Calculated properties

r²SCAN+rVV10 gives Pt(Sn) in α-tin (space group Fd-3m) (1 out of 32) (remark: doubtful) an energy of substitution of 0.60 eV.